Crystal	Space group	Case	Theory	Remark	Result
Sn₂GeSi₉	P3m1, trigonal	Al_{Ge} defect, 1 in every 4 substituted	DFT-r2SCAN	-	D(E) averaged from about 0.4 eV below to about 0.4 eV above EF 0.086 states/eV per atom
MgCu3O4	Cmmm	-	DFT (LDA)	-	D(E) averaged from about 0.4 eV below to about 0.4 eV above EF 0.424 states/eV per atom; near-EF spin polarization -16.91 %; maximum atom-resolved spin moment 0.568 Bohr magnetons
hafnium tantalum carbide HfTaC₂	P3m1, trigonal	Nb_{Hf} defect (site 1 of 3), 1 in every 9 substituted	mBEEF	-	D(E) averaged from about 0.4 eV below to about 0.4 eV above EF 0.253 states/eV per atom
Fe-Co-Ni compound Fe₇Co₅Ni₂	P4/mmm, tetragonal	-	HISS	-	D(E) averaged from about 0.4 eV below to about 0.4 eV above EF 0.142 states/eV per atom; near-EF spin polarization 52.46 %; maximum atom-resolved spin moment 3.446 Bohr magnetons
La-Ir-Cu-Ga compound La₂Ir₄CuGa₃	P-4m2, tetragonal	neutral V_{Ir} defect (site 1 of 3), pure-element reservoirs, 30-atom supercell	optB88-vdW	doubtful: it includes the strain energy of another functional's geometry	ΔEf 1.12 eV
CdGaBiTe	R3m	-	DFT-PBEsol	-	volume 32.7 Å³/atom
TaPt₂Se₃Te₃	Cm, monoclinic	-	MACE-MPA-0 (machine-learned potential)	-	heat of formation -0.41 eV atom⁻¹
Sr-Ni compound Sr₂Ni₃	P-3m1, trigonal	(10-10) surface plane, 3.5-Å-thick slab	DFT-PBEsol	-	total magnetic moment per atom 0.25 μB/atom
MgZn₂S₂Se	Cm, monoclinic	Te_{S} defect (next to 1 Mg and 3 Zn), 1 in every 12 substituted	DFT-r2SCAN	-	unit-cell parameter a 13.14 angstrom; b 3.970 angstrom; unit-cell parameter c 5.629 angstrom; mean dopant–neighbour distance over the 4 closest atoms 2.622 angstrom; relative change in mean atomic volume 2.237 %
Y₄BSe₃	Cmmm, orthorhombic	-	DFT-PBEsol	-	heat of formation -1.53 eV atom⁻¹
Mg-Sc-Au compound MgScAu₂	Fm-3m, cubic	-	r²SCAN+SOC	-	D(E) averaged from about 0.2 eV below to about 0.2 eV above EF 0.480 states/eV per atom; average electron speed at the Fermi level 6.947 10⁵ m/s
Mg₂SeTe(11-20) surface	R3m, rhombohedral	15.3-Å-thick slab	HSE12	doubtful: it includes the strain energy of another functional's geometry	surface energy 0.36 J/m^2